Computed values

Q: What does HSE06 give for Cs2F4Hg [I4/mmm]?
A: The calculated minimum direct band gap is 5.27 eV.